Simulation summary

With HSE06 hybrid DFT, we obtain for Te on Ga's site in Ga2TeS2 (Cc) (site 4a at 0 0.07 0) (remark: further charges may be stable) a transition level ε(-1/-2) measured from the VBM of 2.14 eV, a transition level ε(-1/-2) measured down from the CBM of 0.39 eV, a transition level ε(-2/-3) measured from the VBM of 2.39 eV and a transition level ε(-2/-3) measured down from the CBM of 0.14 eV.

With HSE06 hybrid DFT, we obtain for a N-for-S substitution (N_{S}) in Bi₄S₃Se₃ (Pmc2₁) (site 2a: 0 0.31 0.87) (remark: further charges may be stable) a transition level ε(+3/+1) measured from the VBM of 0.67 eV, a transition level ε(+3/+1) measured down from the CBM of 1.01 eV, a transition level ε(+1/-1) measured from the VBM of 0.77 eV and a transition level ε(+1/-1) measured down from the CBM of 0.91 eV.

Calculations on interstitial Au in Ag3AuSe2 (I4132) with r²SCAN with HSE06 band edges yield a transition level ε(+1/0) measured from the VBM of 0.88 eV and a transition level ε(+1/0) measured down from the CBM of 0.01 eV.

With HSE06 hybrid DFT, we obtain for a Hg-on-Ge antisite (Hg_{Ge}) in Ag₂GeHgS₄ (Pc) a transition level ε(0/-2) measured from the VBM of 0.93 eV and a transition level ε(0/-2) measured down from the CBM of 0.61 eV.

With DD-RSH-CAM, we obtain for the S vacancy (V_{S}) in BaS₃Te (Pnma) (crystallographic site 8d, x/a = 0.12, y/b = 0.51, z/c = 0.84) (remark: further charges may be stable) a transition level ε(+2/0) measured from the VBM of 1.16 eV and a transition level ε(+2/0) measured down from the CBM of 1.97 eV.

Calculations on Li on Mg's site in RbMgAsI6 (P312) with r²SCAN+rVV10 with HSE06 band edges (remark: further charges may be stable) yield a transition level ε(0/-1) measured from the VBM of 1.20 eV and a transition level ε(0/-1) measured down from the CBM of 2.02 eV.

Calculations on interstitial H in AgPbAsS3 (P21/c) with HSE06 hybrid DFT yield a transition level ε(+1/-1) measured from the VBM of 1.46 eV and a transition level ε(+1/-1) measured down from the CBM of 0.63 eV.

With HSE06 hybrid DFT, we obtain for the Li vacancy (V_{Li}) in Br₄Li₂Mg (Cmmm) (remark: further charges may be stable) a transition level ε(+1/-1) measured from the VBM of 0.65 eV and a transition level ε(+1/-1) measured down from the CBM of 5.15 eV.

Calculations on a Tb-for-Ca substitution (Tb_{Ca}) in β-Ca₃N₂ with r²SCAN with HSE06 band edges (remark: further charges may be stable; 4f levels left out) yield a transition level ε(+1/0) measured from the VBM of 1.70 eV and a transition level ε(+1/0) measured down from the CBM of 0.02 eV.

Calculations on the Cu–Mg complex (Cuᵢ–Mg_{Si}) in alpha-quartz O₂Si with PBE0 (remark: Mg_Si–Cu_i(+1) can rearrange into a lower defect; Mg_Si–Cu_i can rearrange into a lower defect) yield a transition level ε(+2/+1) measured from the VBM of 0.76 eV.

With PBE0, we obtain for the N–B complex (N_{O}–B_{Si}) in zircon-type HfO₄Si a transition level ε(-1/-2) measured from the VBM of 3.94 eV.

Calculations on interstitial Zr (Zrᵢ) in Hf₇O₁₆Zr (P1) with r²SCAN with HSE06 band edges (remark: further charges may be stable) yield a transition level ε(+4/+3) measured from the VBM of 3.63 eV, a transition level ε(+4/+3) measured down from the CBM of 2.27 eV, a transition level ε(+3/+1) measured from the VBM of 3.73 eV, a transition level ε(+3/+1) measured down from the CBM of 2.17 eV, a transition level ε(+1/0) measured from the VBM of 4.12 eV and a transition level ε(+1/0) measured down from the CBM of 1.79 eV.

With r²SCAN with HSE06 band edges, we obtain for O vacancy in Sb2O3 (Pccn) (site 4c at 0.25 0.25 0.52) (remark: further charges may be stable) a transition level ε(+2/0) measured from the VBM of 2.04 eV and a transition level ε(+2/0) measured down from the CBM of 1.15 eV.

With HSE06 hybrid DFT, we obtain for Mo on W's site in WO3 (P21/c) (remark: further charges may be stable) a transition level ε(0/-2) measured from the VBM of 2.53 eV and a transition level ε(0/-2) measured down from the CBM of 0.55 eV.

Calculations on the Sn vacancy (V_{Sn}) in P₄SiSnZn₂ (I-4) with r²SCAN with HSE06 band edges (remark: further charges may be stable) yield a transition level ε(-3/-4) measured from the VBM of 1.93 eV and a transition level ε(-3/-4) measured down from the CBM of 0.02 eV.

With r²SCAN with HSE06 band edges, we obtain for Si vacancy in Si2(CN2)N2 (Aea2) a transition level ε(-3/-4) measured from the VBM of 4.33 eV and a transition level ε(-3/-4) measured down from the CBM of 1.44 eV.